DFT results

Calculations on the reaction SiH3CH3* → CH3* + SiH3* on Si-terminated CoSi2(111) precovered with 0.7 iPr-dad per nm² (1.49 nm² cell, iPr-dad: 1,4-diisopropyl-1,4-diazabutadiene) with RPBE//rev-vdW-DF2 (remark: not checked against measurements) yield a ΔrE for separately adsorbed species of -0.48 eV.
With RPBE//rev-vdW-DF2, we obtain for the reaction SiCl(CH3)3* → SiCl(CH3)2* + CH3* on W(110) (remark: not checked against measurements) a ΔrE for separately adsorbed species of -0.73 eV.
Calculations on the reaction W-O + H2O → W-OH + H-O of one molecule with one W-O bond in a-WO3 (site selected as typical, W–O distance 1.94 Å, first shell of 6 O for the attacked W and 2 W for the leaving O, W–O–W = 121°) with r²SCAN on r²SCAN+rVV10 geometries (remark: the same calculation in r2SCAN+rVV10 missed its lab check on reaction energies; a learned potential made the glass; other bonds change too; its cells are open ones, with large voids; the search is unsure in glasses with a metal) yield a ΔrE relative to the infinitely separated molecule and glass, negative if exoergic of 0.39 eV.
Calculations on the etch step (*Si)SiHF2 + H(g) → *Si• + SiH2F2(g) (H• breaking the last Si-Si back bond) on H-terminated Si(111) with one H per top-layer Si atom (1.15 nm² surface cell) with rev-vdW-DF2//r²SCAN+rVV10 (remark: not checked against measurements) yield a reaction energy ΔE = E(separated products) − E(separated reactants) of -1.14 eV, a ΔE from separated reactants to adsorbed products, prior to desorption of -1.33 eV and a desorption energy of the product molecule of 0.20 eV.
Calculations on the reaction Al-O + HCl → Al-Cl + H-O of one molecule with one Al-O bond in a-Al3O3N (for a single 1.81 Å bond selected for its low transition-state energy, attacked Al coordinated by 4 O and 1 N, leaving O by 3 Al at 102° and 130° to that bond) with rev-vdW-DF2 on r²SCAN+rVV10 geometries (remark: the same calculation in r2SCAN+rVV10 missed its lab check on reaction energies; a learned potential made the glass; other bonds change too; the search is unsure in glasses with a metal; the molecule falls apart with no barrier; the attacked bond doesn't fully break) yield a ΔrE relative to the infinitely separated molecule and glass, negative if exoergic of 1.17 eV.
With optB88-vdW//rev-vdW-DF2, we obtain for the reaction CpH* → (Cp)* + H* on Al/Cu-terminated η2-CuAl(001) (axes b < c < a) (remark: not checked against measurements) a ΔrE for separately adsorbed species of 0.17 eV.
Calculations on the surface reaction CH3OH* → CH3* + OH* on Mo(110) precovered with 1.7 PhEt/nm² (1.75 nm² cell, PhEt: ethylbenzene) with optB88-vdW//rev-vdW-DF2 (remark: not checked against measurements; the search may have missed a lower arrangement of the layer) yield a ΔrE for separately adsorbed species of -1.88 eV.
Calculations on Br loss from SiBrI* to give SiI* and Br* on the Si-terminated (210) facet of HfSi (axis convention b < c < a) with RPBE//rev-vdW-DF2 (remark: not checked against measurements) yield a ΔrE for separately adsorbed species of -0.32 eV.
Calculations on the reaction Ni(CH3CH(CH3)NCHCHNC(CH3)CH3)* → Ni* + CH3CH(CH3)NCHCHNC(CH3)CH3* on Ni/Si-terminated NiSi(010) (axes b < a < c) with r²SCAN+rVV10//rev-vdW-DF2 (remark: this method puts whole depositions too far uphill) yield a ΔrE for separately adsorbed species of -0.20 eV.
Calculations on the reaction Al(MeCp)Cl* → Al(MeCp)* + Cl* on Al-terminated D023-ZrAl3(110) with r²SCAN+rVV10//rev-vdW-DF2 (remark: this method puts whole depositions too far uphill) yield a ΔrE for separately adsorbed species of -0.10 eV.
Calculations on the ligand transfer F* + B(CH3)3 → CH3* + BF(CH3)2, which hands CH3 to a top Li atom (originally bonded to 5 F) on (100)-oriented LiF surface (1.18 nm² surface cell) with RPBE//r²SCAN+rVV10 (remark: not checked against measurements; the ligand ends on another atom) yield a reaction energy ΔE = E(separated products) − E(separated reactants) of 2.03 eV.
With rev-vdW-DF2, we obtain for the reaction Al(CH3CH(CH2)CH3)(acac)* → Al(CH3CH(CH2)CH3)* + acac* on Al/Cu-terminated θ-CuAl2(101) (acac: acetylacetonate) (remark: this method puts whole depositions too far uphill) a ΔrE for separately adsorbed species of 0.77 eV.
With r²SCAN+rVV10, we obtain for the etch step (*GeCl)(*Si)2SiCl + H(g) → Si-H-Si, with the radical bridging the two atoms whose bond has parted (H• breaking the Si-Si back bond) on Si0.5Ge0.5(100)-(2×1), with one Cl on each dimer atom (r(Si–Cl) 2.05 Å, r(Si–Si) 2.35 and 2.36 Å, r(Si–Ge) 2.47 Å in the initial state, 1.22 nm² cell) (remark: not checked against measurements; one random arrangement of the alloy; the product isn't quite the equation's) an energy of reaction at the most stable site found, referenced to the separated reactants of -0.97 eV.
With r²SCAN+rVV10//rev-vdW-DF2, we obtain for the reaction Cu(P(CH3)3)(acac)* + O* → Cu(P(CH3)3)* + CH3C(O)2CHC(CH3)O* on Cu(111) (acac: acetylacetonate) (remark: this method puts whole depositions too far uphill) a ΔrE for separately adsorbed species of 0.54 eV.
With r²SCAN+rVV10, we obtain for the reaction N-SiH2(NHtBu)* + NH2 → N-SiH(NH2)(NHtBu)* + H (ligand's substitution by a radical; following N-H* + SiH2(NHtBu)2 → N-SiH2(NHtBu)* + tBuNH2; the grafted Si is bonded to one NH of the surface) on β-Si3N4(0001) surface with 6.0 NH2/nm² and 6.0 NH/nm² (1.50 nm² surface cell) (remark: not checked against measurements) a net reaction energy including product desorption, from separated reactants to separated products of -0.71 eV.
With RPBE//rev-vdW-DF2, we obtain for Mo(HBr)(NH)Br* → Mo(NH)Br* + HBr* on the Mo/N-terminated β-Mo2N(001) surface (remark: this method puts whole depositions too far uphill; the program warned about an electronic state) a ΔrE for separately adsorbed species of -0.07 eV.
Calculations on the ligand transfer Cl* + Zn(C2H5)2 → C2H5* + ZnCl(C2H5), which hands C2H5 to a top Hf atom (originally bonded to 4 O and 3 Cl) on chlorine-terminated m-HfO2(-111) with a Cl surface density of 9.2 nm⁻² (1.31 nm² surface cell) with RPBE//r²SCAN+rVV10 (remark: not checked against measurements; includes the strain of a crowded layer) yield a reaction energy from the separated reactants to the separated products, in the surface's lowest form found of 0.73 eV.
With optB88-vdW//rev-vdW-DF2, we obtain for CH2CH* → C2H2* + H* on the Si/Ti-terminated C54-TiSi2(131) surface (lattice parameters a < b < c) (remark: not checked against measurements) a ΔrE for separately adsorbed species of 0.13 eV.
With rev-vdW-DF2//r²SCAN+rVV10, we obtain for the reaction N-H* + TiF4 → N-TiF3* + HF (first ligand exchange) on TiN(111) surface with every next-layer N site occupied by NH (0.93 nm² surface cell) (remark: not checked against measurements) a net reaction energy including product desorption, from separated reactants to separated products of -0.23 eV, an energy of the adsorbed products relative to the separated reactants, before desorption of -0.49 eV and a desorption energy E_des (gaseous product) of 0.26 eV.
Calculations on the etch step (*NH)SiF3 + HF(g) + H2O(g) → *NH2 + H2O(g) + SiF4(g) (HF breaking the last Si-N back bond, with H2O as the proton's relay) on hydroxylated (101) face of α-cristobalite (SiO2) bearing 4.9 Q³ silanols per nm² (1.63 nm² surface cell) with HSE06-D3(BJ)//r²SCAN+rVV10 (remark: not checked against measurements; the reference surface relaxed to a lower form) yield a reaction energy ΔEr (free reactants → free products) of -0.43 eV and a reaction energy before product desorption (relative to isolated reactants) of -1.16 eV.
Calculations on the surface reaction CH3C(CH2)CH3_ads → CH3C(CH2)CH2_ads + H_ads on RuAl(110), Al/Ru termination with RPBE//rev-vdW-DF2 (remark: not checked against measurements) yield a ΔrE for separately adsorbed species of -0.33 eV.
Calculations on the reaction B-N + HBr → B-Br + H-N of one molecule with one B-N bond in sp²-bonded amorphous BN (lowest among the bonds of this kind examined) with r²SCAN on r²SCAN+rVV10 geometries (remark: the same calculation in r2SCAN+rVV10 missed its lab check on reaction energies; the glass is a bond-switching model) yield a ΔrE relative to the infinitely separated molecule and glass, negative if exoergic of -1.65 eV.
With r²SCAN+rVV10//rev-vdW-DF2, we obtain for Cl atom transfer from adsorbed AlClF to the Al-terminated Ni2Al3(10-11) surface, leaving AlF* (remark: this method puts whole depositions too far uphill) a ΔrE for separately adsorbed species of -0.41 eV.
Calculations on the reaction In (second layer) + Ge (top layer) → In (top layer) + Ge (second layer) (direct exchange between the top two layers; the two bonded atoms swap places directly, with no adatom or vacancy to help) on clean germanium (001) surface with a 2×1 reconstruction (2.56 nm² surface cell) with HSE06-D3(BJ)//r²SCAN+rVV10 (remark: not checked against measurements; the reference surface relaxed to a lower form) yield an energy change of the reaction of -0.48 eV and a ΔEr (product at best site found) of -0.58 eV.